DFT results

Task: estimate the r2SCAN+SOC result for the monoclinic CaLa2Ru(100) surface (C2/m, No. 12) (18.8 Å thick film) (remark: doubtful: it includes the strain energy of another functional's geometry).
Answer: surface energy 0.44 J/m²

Task: estimate the PBEsol result for the (100) surface of SrNiGe2 (Cmmm) (8.3 Å film) (remark: doubtful: the cells may differ in a second way, such as a distortion that only some of them made, so their differences needn't come from the stated change).
Answer: surface energy 0.94 J/m²

Task: estimate the WC result for the (010) surface of W5Ag (Cmmm) (13.9 Å film) (remark: doubtful: it includes the strain energy of another functional's geometry).
Answer: surface energy 4.48 J/m²

Q: What does r²SCAN give for the orthorhombic PtTa5(010) surface (Cmmm, No. 65) (13.5 Å thick film)?
A: The surface energy is 3.06 J/m².

Q: What does r2SCAN+rVV10 give for the orthorhombic GeHfNi(010) surface (Pnma, No. 62) (7.7 Å thick film)?
A: The surface energy is 2.59 J/m².

Task: estimate the LDA result for the tetragonal SrTe3(100) surface (P-42_1m, No. 113) (11.6 Å thick film) (remark: doubtful: it includes the strain energy of another functional's geometry).
Answer: surface energy 0.30 J/m²

Task: estimate the HSE06 result for the (100) surface of Cs2GeCl4Br2 (I4/mmm) (11.1 Å film).
Answer: surface energy 0.10 J/m²

Q: What does LDA give for the tetragonal Cu3SbTe4(100) surface (I-42m, No. 121) (12.1 Å thick film) (remark: doubtful: it includes the strain energy of another functional's geometry)?
A: The surface energy is 0.58 J/m².

Task: estimate the BEEF-vdW result for the (100) surface of PbSbO2I (Cmcm) (5.7 Å film) (remark: doubtful: it includes the strain energy of another functional's geometry).
Answer: surface energy 0.39 J/m²

Q: What does HSE06 give for the (010) surface of Na2Cu2CrTe4 (C2/m) (5.9 Å film) (remark: doubtful: it includes the strain energy of another functional's geometry)?
A: The surface energy is 0.33 J/m².

Task: estimate the TM result for the (100) surface plane of orthorhombic tellurium dioxide (TeO2) (Fdd2, No. 43) (9.7 Å thick film) (remark: doubtful: it includes the strain energy of another functional's geometry).
Answer: surface energy 0.79 J/m²

Task: estimate the LDA result for the orthorhombic HfTa5W6(001) surface (Immm, No. 71) (6.8 Å thick film) (remark: doubtful: it includes the strain energy of another functional's geometry).
Answer: surface energy 3.51 J/m²

Q: What does r²SCAN give for the tetragonal AuBaNiSn2(100) surface (P4/nmm, No. 129) (7.0 Å thick film)?
A: The surface energy is 0.74 J/m².

Task: estimate the HSE06 result for the orthorhombic Al2CoHf(001) surface (Cmcm, No. 63) (6.6 Å thick film) (remark: doubtful: it includes the strain energy of another functional's geometry).
Answer: surface energy 2.29 J/m²

Q: What does PBEsol give for the hexagonal Sc2Se(10-11) surface (P6_3/mmc, No. 194) (8.9 Å thick film)?
A: The surface energy is 1.03 J/m².

Task: estimate the HSE06 result for the hexagonal CaHPZn(11-20) surface (P6_3mc, No. 186) (9.9 Å thick film).
Answer: surface energy 0.75 J/m²

Q: What does PET-OMAD-S (machine-learned potential) give for the tetragonal Ga3Zr5(101) surface (I4/mcm, No. 140) (4.8 Å thick film)?
A: The surface energy is 1.66 J/m².

Q: What does HSE06 give for the monoclinic Ba2Cu2O3(100) surface (C2/m, No. 12) (12.9 Å thick film)?
A: The surface energy is 0.51 J/m².

Q: What does PBEsol give for the monoclinic CuF6NiSr(100) surface (C2, No. 5) (10.8 Å thick film)?
A: The surface energy is 0.46 J/m².

Q: What does SevenNet-0 (machine-learned potential) give for the tetragonal Ge3IrSr(100) surface (I4mm, No. 107) (11.1 Å thick film)?
A: The surface energy is 0.58 J/m².

Task: estimate the HSE06 result for the orthorhombic Al2Mn(010) surface (Fddd, No. 70) (9.8 Å thick film) (remark: doubtful: it includes the strain energy of another functional's geometry).
Answer: surface energy 1.29 J/m²

Task: estimate the PBEsol result for the cubic AlIrLiNb(110) surface (F-43m, No. 216) (4.3 Å thick film).
Answer: surface energy 2.25 J/m²

Task: estimate the TM result for the tetragonal Hg2SiTe4(101) surface (I-42m, No. 121) (16.7 Å thick film) (remark: doubtful: it includes the strain energy of another functional's geometry).
Answer: surface energy 0.18 J/m²

Task: estimate the HSE06 result for the orthorhombic BaCu2Si(010) surface (Pmmn, No. 59) (13.1 Å thick film) (remark: doubtful: it includes the strain energy of another functional's geometry).
Answer: surface energy 0.80 J/m²

Task: estimate the r²SCAN result for the (10-10) surface of La6In2Sb (P-62m) (15.1 Å film).
Answer: surface energy 0.88 J/m²

Task: estimate the LDA result for the (110) surface of MoNiB2 (P21/m) (11.6 Å film) (remark: doubtful: it includes the strain energy of another functional's geometry).
Answer: surface energy 3.25 J/m²

Task: estimate the r2SCAN+rVV10 result for the tetragonal VW8(100) surface (I4/mmm, No. 139) (18.8 Å thick film).
Answer: surface energy 4.70 J/m²

Q: What does HSE06 give for the (11-20) surface of NaCd4P3 (R-3m) (6.5 Å film)?
A: The surface energy is 0.61 J/m².

Q: What does PET-OMAD-S (machine-learned potential) give for the tetragonal Ir2Sc3Zn(110) surface (P4/mmm, No. 123) (9.0 Å thick film)?
A: The surface energy is 1.60 J/m².

Task: estimate the r²SCAN result for the tetragonal AlInSb2(100) surface (P-4m2, No. 115) (15.7 Å thick film).
Answer: surface energy 0.53 J/m²

Task: estimate the r²SCAN result for the orthorhombic CdHgSSe(100) surface (Pmn2_1, No. 31) (10.6 Å thick film).
Answer: surface energy 0.26 J/m²

Q: What does r²SCAN give for the orthorhombic InPoRb(001) surface (Cmcm, No. 63) (11.0 Å thick film)?
A: The surface energy is 0.30 J/m².